Calculated properties

When the CH3* → CH2* + H* step on NiSi(111) with Ni/Si termination and a CH3 precoverage of 5.2 nm⁻² (lateral cell area: 1.16 nm²) is calculated with r2SCAN+rVV10//rev-vdW-DF2 (remark: the same calculation in rev-vdW-DF2 missed its lab check on clean surfaces' barriers; the layer rearranges into a higher form than its reference, and a lower one may exist), the reverse activation barrier from the separately adsorbed products is 0.51 eV.
When O-site vacancy in amorphous quaternary In–Ga–Zn–O, In:Ga:Zn = 3:2:1 (E_F = E_CBM, μ = ½E(O2)) is calculated with HISS (remark: a learned potential made the glass; not checked against measurements), the standard deviation over samples of the lowest formation energy plus long-range migration barrier (charge +2) is 0.19 eV.
When Si-O bond cleavage in the Si(OH)3-OC2H5 cluster model of deposited SiO2 by H3PO4 in aqueous solution (microsolvated by 3 extra waters, 1 mol/L etchant, associative route, not the most favorable path found) is calculated with ωB97M-V/SMD//B3LYP-D4 (remark: this method missed its lab check), the Gibbs energy barrier at 25 °C (largest rise from the reactants or any minimum reached first) is 65.7 kJ/mol.
We ran r2SCAN+rVV10 on interstitial Ta in As2Se3 (C2/m) and found that its distance from the Ta atom to its nearest neighbour, Se (charge +4) is 2.48 Å.
When migration of the argon interstitial in Ru (ruthenium metal) (P63/mmc, no. 194) (highest-energy TS for 3D migration, Ar neighbors: 5 Ru) is calculated with r2SCAN meta-GGA, the vibrational energy ħω of Ar in the fixed host (lower of two modes across the path) is 57 meV and the vibrational energy ħω of Ar in the fixed host (higher of two modes across the path) is 57 meV.
When the reaction Al-O + HCl → Al-Cl + H-O of one molecule with one Al-O bond in amorphous phase of Al3O3N (one representative scissile bond of 1.76 Å making angles of 93° and 137° at O, first shells: 2 O and 2 N around the attacked Al, 3 Al around the leaving O) is calculated with r2SCAN+rVV10 (remark: not checked against measurements; a learned potential made the glass; the search is unsure in glasses with a metal), the energy of the molecule beside the bond before it reacts (relative to the free gas and the empty glass) is 3.55 eV.
When a P_Si-Zr_Si pair in α-quartz silicon dioxide (P3221, no. 154) (charge 0, spin 1/2, about C1 symmetry, nucleus: O with 1 Si at 1.63 Å, 1 P at 1.73 Å and 1 Zr at 2.76 Å, 1.73 Å from the atom with the most spin) is calculated with r2SCAN on HSE06 geometries (remark: this charge is never the stable one), the quadrupole coupling eQVzz/h of ¹⁷O is -5.64 MHz and the net spin on the atom (in its Voronoi cell) is 0.172 electrons.
When interstitial O near the a-HfO2/a-In2O3 interface (interface 1, depth 1.4 Å into a-In2O3, CN(In) = 2 and CN(O) = 1 for charge +2, CN(In) = 4 for charge -2) is calculated with HSE06 hybrid DFT (remark: one site in one model; the glass itself may hold the carrier; not converged with the cell's size; this method missed its lab check), the transition level above valence band of amorphous In2O3 (0/-2) is 1.75 eV, the transition level below conduction band of amorphous In2O3 (0/-2) is 0.29 eV, the transition level above valence band of amorphous HfO2 (0/-2) is 2.02 eV and the transition level below conduction band of amorphous HfO2 (0/-2) is 3.53 eV.
We ran harmonic transition-state theory on r2SCAN+rVV10//rev-vdW-DF2 on the surface reaction WOF(a) → WF(a) + O(a) on the Si termination of tetragonal WSi2(112) in the presence of 9.6 preadsorbed O atoms per nm² (lateral cell area: 1.24 nm²) (remark: the same calculation in rev-vdW-DF2 missed its lab check on clean surfaces' barriers; the surface itself rearranges; the layer rearranges into a higher form than its reference, and a lower one may exist; the layer has a lower arrangement that the search missed; the barrier may be too high, as the path starts above the reactants' lowest state; the saddle has no imaginary mode on a rigid slab; the search may have missed a lower arrangement of the layer; may include a further rebuilding of the surface; the barrier may be too low, as DFT didn't follow the whole path) and found that its log10 of the forward rate constant in s⁻¹ (200 °C) is -9.8, its log10 of the forward rate constant in s⁻¹ (300 °C) is -5.8 and its log10 of the forward rate constant in s⁻¹ (400 °C) is -3.1.
We ran ωB97M-V//ωB97X-D3(BJ) on the gas-phase ion-pair formation e⁻ + CoCp(CO)(NCMe) → Co(CO)(NCMe)⁺ + Cp⁻ + e⁻ (NCMe: acetonitrile) (remark: not checked against measurements; a ground state's spin is unsure) and found that its thermochemical threshold energy at 0 K is 6.40 eV.
When Sc on Hf's site in HfZrO4 (Pc) (polar orthorhombic phase, Hf and Zr in alternate (001) planes, charge +1, spin 1, about C1 symmetry, nucleus: Zr with 7 O at 2.10 to 2.24 Å, 2.16 Å from the atom with the most spin) is calculated with r2SCAN on HSE06 geometries (remark: a lower, rearranged state exists), the quadrupole coupling eQVzz/h of ⁹¹Zr is 14.9 MHz and the net spin on the atom (in its Voronoi cell) is -0.015 electrons.
When migration of the chlorine interstitial in VN (vanadium mononitride) (P-6m2, no. 187) (in its stable configuration Cl displaces N and occupies its site, at the highest-energy transition state for 3D diffusion, Cl coordinated by 3 N and 4 V) is calculated with r2SCAN meta-GGA, the vibrational energy ħω of Cl in the fixed host (lower of two modes across the path) is 55 meV and the vibrational energy ħω of Cl in the fixed host (higher of two modes across the path) is 77 meV.
We ran r2SCAN meta-GGA on a Zn atom (bonded to 4 O; 3.39 Å from the defect) at interstitial H (charge -1; as H on metal; nearest metals Ga at 1.6 Å, In at 1.9 Å, Ga at 2.9 Å, In at 3.3 Å and Ga at 3.4 Å) in amorphous In-Ga-Zn-O (In:Ga:Zn = 2:3:1) (remark: not checked against measurements; a learned potential made the glass; usually not the lowest form at this charge; includes a lasting rearrangement of the glass; without the cell's charged background, about 0.2 eV higher per unit of positive charge; with the core hole its sign may differ) and found that its initial-state Zn 1s binding-energy shift (relative to its element's mean in the defect-free film) is 0.05 eV and its initial-state Zn 1s binding-energy shift (relative to the same atom without the defect) is -0.02 eV.
When a bilayer of GaSe-type GaInTe2 (Te-Ga-In-Te from the bottom) sliding from AbbA BccB to AbbA CaaC stacking (site order: bottom to top, uppercase = anion) is calculated with HSE06-D3(BJ) on r2SCAN+rVV10 geometries (remark: not checked against measurements), the change in the electrostatic potential step (vacuum above minus below) is 70.8 mV and the switchable 2D polarization (half the magnitude of the change in the vertical dipole per area) is 0.313 pC/m.
When S-substituted InGaZnO4 (R3m, 2.78% of the O sublattice, 1.4×10²¹ cm⁻³) (separate Ga and Zn layers, neutral dopants (periodic supercell), site neighbored by 1 Ga and 3 Zn, pristine r2SCAN lattice, site symmetry C_s, spin-orbit coupling excluded) is calculated with LAK on r2SCAN geometries (remark: not checked against measurements; another form is close in energy, and other methods may prefer it), the band velocity relative to the undoped band's (corrected for the array's band folding, conduction band, at the level that one electron per dopant would reach) is 1, the spectral weight kept by the unfolded band (conduction band, at the level that one electron per dopant would reach) is 97 %, the share of the band on S (conduction band, at the level that one electron per dopant would reach) is 1.4 % and the share of the band on the replaced atom before doping (conduction band, at the level that one electron per dopant would reach) is 1.2 %.
When a Mo_C center in diamond (carbon) (charge +1, spin 1/2, about C2v symmetry, nucleus: C with 3 C at 1.50 to 1.54 Å and 1 Mo at 1.86 Å, 1.86 Å from the atom with the most spin, mean of 2 alike) is calculated with PBEsol on HSE06 geometries, the isotropic ¹³C hyperfine coupling a is -10.3 MHz, the axial ¹³C hyperfine coupling b (A∥ = a + 2b) is -1.16 MHz and the net spin on the atom (in its Voronoi cell) is 0.019 electrons.
When S on O's site next to interstitial H in monoclinic HfO2 (P21/c) (on the O site with 3 Hf neighbours at a mean 2.08 Å, net spin 0 μB at charge +1 and 1 μB at charge 0) is calculated with DD-r2SCAN (remark: one charge is never the lowest (negative U)), the transition level above valence band (+1/0) is 5.89 eV and the transition level below conduction band (+1/0) is 0.69 eV.
When a Zn atom (bonded to 4 O; 3.85 Å from the defect) at interstitial H (charge -1; as a hydroxyl; nearest metals In at 2.3 Å, Zn at 2.5 Å, In at 2.5 Å, In at 2.7 Å and Zn at 3.0 Å) in amorphous In-Ga-Zn-O (In:Ga:Zn = 5:1:3) is calculated with LAK on r2SCAN geometries (remark: such values missed their lab check; a learned potential made the glass; metals trap two of the electrons, and in HSE06 such forms are almost never as stable as charge +1; includes a lasting rearrangement of the glass), the quadrupole coupling C_Q of ⁶⁷Zn is 21.1 MHz.
When an O atom (bonded to 1 Ga and 2 Zn; 2.69 Å from the defect) at an O vacancy (charge +2; the missing O was bonded to 2 Ga and 1 Zn; nearest metals Ga at 1.9 Å, Zn at 2.2 Å, Zn at 3.3 Å, Zn at 3.5 Å and Zn at 3.5 Å) in non-crystalline Ga-Zn oxide of metal composition Ga:Zn = 1:5 is calculated with HSE06 on r2SCAN geometries (remark: such values missed their lab check; a learned potential made the glass; includes a lasting rearrangement of the glass), the quadrupole coupling C_Q of ¹⁷O is 5.37 MHz.
We ran transition-state theory on r2SCAN+rVV10 on the reaction N-SiH(NMe2)2* + NH2 → N-SiH(NMe2)(NMeCH2)* + NH3 (hydrogen abstraction by a radical; following N-H* + SiH(NMe2)3 → N-SiH(NMe2)2* + HNMe2; the grafted Si is bonded to one NH of the surface) on β-Si3N4(0001) surface with 6.0 NH2/nm² and 6.0 NH/nm² (lateral cell size 1.50 nm²) (remark: not checked against measurements; a lower path may exist) and found that its log10 of the rate of crossing the barrier in s⁻¹ (from the gas at 1 Torr, per free site, 100 °C) is 4.9, its log10 of the rate of crossing the barrier in s⁻¹ (from the gas at 1 Torr, per free site, 200 °C) is 4.6, its log10 of the rate of crossing the barrier in s⁻¹ (from the gas at 1 Torr, per free site, 300 °C) is 4.4 and its log10 of the rate of crossing the barrier in s⁻¹ (from the gas at 1 Torr, per free site, 400 °C) is 4.3.
We ran r2SCAN meta-GGA on polar orthorhombic ZrO2 (space group Pca2₁) (biaxial strain -3% in the (011) film plane, domain-wall-free switching along the path that swaps polar and spacer layers) (remark: not checked against measurements) and found that its switching barrier is 27.7 meV per formula unit and its spontaneous polarization (half the charge switched along c) is 57.8 μC/cm².
We ran RPBE at r2SCAN's lattice on a B_Ge-Sb_Si pair in zinc-blende Si0.5Ge0.5 (F-43m, no. 216) (an ordered alloy, charge 0, C3v symmetry, local vibrational mode: the highest of 3, 2-fold degenerate) and found that its harmonic wavenumber (64-site cell, one k-point) is 643 cm-1.
We ran HSE06 on r2SCAN geometries on the nearest metal to an H on metal at an O vacancy holding one H (charge -1; with two electrons trapped on metals) in InGaZnO4 (amorphous) (remark: such values missed their lab check; a learned potential made the glass; most sites may ionize in a larger cell; some sites aren't minima in HSE06; some sites include a lasting rearrangement of the glass; most sites are probably less stable than at charge +1) and found that its size of the quadrupole coupling C_Q of ⁷¹Ga (mean over 24 sites where that is Ga) is 20.9 MHz, its size of the quadrupole coupling C_Q of ⁷¹Ga (lowest of 24 sites where that is Ga) is 8.1 MHz, its size of the quadrupole coupling C_Q of ⁷¹Ga (highest of 24 sites where that is Ga) is 37.0 MHz, its scatter (1σ) of the size of the quadrupole coupling C_Q of ⁷¹Ga (over 24 sites where that is Ga) is 8.1 MHz, its size of the quadrupole coupling C_Q of ⁷¹Ga (mean over the 13 sites where it's bonded to 3 O and 1 H) is 21.5 MHz and its size of the quadrupole coupling C_Q of ⁷¹Ga (mean over the 10 sites where it's bonded to 4 O and 1 H) is 20.4 MHz.
We ran optB86b-vdW on r2SCAN geometries on Na migration by the vacancy mechanism in Mo3Si (Pm-3n) (on Mo's site, paired with a vacancy of Mo) (remark: the same calculation in r2SCAN missed its lab check) and found that its activation energy of diffusion at a fixed vacancy concentration is 2.37 eV.
We ran PBEsol + non-self-consistent spin-orbit coupling on rescaled r2SCAN geometries on a suspended (100)-oriented film, 0.75 nm in thickness, of OsAl (Pm-3m, no. 221) (thickness 5 atomic layers, two Al-terminated surfaces, T = 300 K, I ∥ [011]) (remark: not checked against measurements) and found that its ballistic conductance per width (Fermi level shifted by -0.2 eV) is 6.90 G₀/nm, its ballistic conductance per width (Fermi level shifted by -0.1 eV) is 5.75 G₀/nm, its ballistic conductance per width (Fermi level shifted by +0.1 eV) is 4.74 G₀/nm and its ballistic conductance per width (Fermi level shifted by +0.2 eV) is 4.13 G₀/nm.
When Au on Cu's site in amorphous Cu50Zr50 (mean over sites) is calculated with RPBE on r2SCAN geometries (remark: not checked against measurements; a learned potential made the glass), the substitution energy (against bulk Au and bulk Cu) is -0.63 eV.
When (001)-oriented polar orthorhombic Hf0.5Zr0.5O2 (space group Pca2_1) between short-circuited titanium-terminated TiN(111) electrodes (8 cation planes thick, ordered alloy, rock-salt TiN strained to fit the film, single domain, polarization counted from cubic fluorite, with Sn in place of all the outermost cations at its top interface) is calculated with spin-polarized r2SCAN+rVV10 on geometries relaxed without spin (remark: not checked against measurements; an interface reacted), the energy difference between the polarities (polarized up minus down) is -1.11 J/m².
We ran r2SCAN+rVV10 on a C atom (in C2H3O2; bonded to 2 O and C) of the adsorbed product of the step OH* + AcOH → OAc* + H2O on hydroxylated rutile SnO2(110) slab, 4.7 terminal OH and 4.7 μ-OH per nm² (surface concentration Γ = 0.78 nm⁻²) (remark: the product may have lower forms) and found that its shortest bond length C-O is 1.24 Å, its longest bond length C-O is 1.30 Å, its bond length C-C is 1.50 Å and its height above the adsorbate-free surface's top heavy atom is 1.1 Å.
We ran PBEsol with a finer k-mesh on r2SCAN+rVV10 geometries on a shorted capacitor of polar (Pca21) Hf0.5Zr0.5O2 (001) between W(110) electrodes (8 cation planes thick, ordered alloy, bcc W strained to fit the film, abrupt single-domain model, polarization counted from cubic fluorite, with 1/6 O added for each outermost cation at its top interface, at the bottom electrode) (remark: the same calculation in r2SCAN+rVV10 missed its lab check; includes any change in the interface's bonding) and found that its change in the electron barrier on polarization switching (pointing away from the electrode minus toward it) is -0.42 eV.
We ran LAK on r2SCAN geometries on a Ga atom (bonded to 6 O; to 5 O without the defect; 2.44 Å from the defect) at interstitial H (charge -1; as a hydroxyl; nearest metals Zn at 2.4 Å, Ga at 2.4 Å, In at 2.7 Å, Zn at 2.8 Å and Zn at 2.8 Å) in amorphous In-Ga-Zn-O (In:Ga:Zn = 1:3:2) (remark: such values missed their lab check; a learned potential made the glass; metals trap two of the electrons, and in HSE06 such forms are almost never as stable as charge +1; the sign means little, as η is near 1) and found that its quadrupole coupling C_Q of ⁷¹Ga is 15.7 MHz.
When ZnO (zinc(II) oxide) (P63mc, no. 186) (WZ structure, constant hydrostatic P = 8 GPa, tension ∥ [0001], other σ_ij relaxed, σ and ε referenced to the hydrostatic state at P) is calculated with DFT (PBEsol), the true tensile stress (at 1% tensile strain) is 1.30 GPa, the true tensile stress (at 2.5% tensile strain) is 3.52 GPa, the true tensile stress (at 5% tensile strain) is 7.73 GPa, the true tensile stress (at 7.5% tensile strain) is 12.5 GPa, the true tensile stress (at 10% tensile strain) is 17.7 GPa and the true tensile stress (at 12.5% tensile strain) is 23.4 GPa.
When Pd in place of one Rh atom 2.3 Å below the Al/Rh-terminated RhAl(110) surface is calculated with RPBE on rescaled rev-vdW-DF2 geometries (remark: the same calculation in rev-vdW-DF2 missed its lab check on pure metals), the substitution energy (Pd taken from solid Pd, Rh returned to solid Rh) is 0.36 eV and the segregation energy (from the like site 4.3 Å deep, negative if this site is favored) is -0.22 eV.